tetragonal Pt5 Si1 Sn1 (P4/mmm) was studied in r²SCAN, where its V/N equals 15.9 Å³/atom.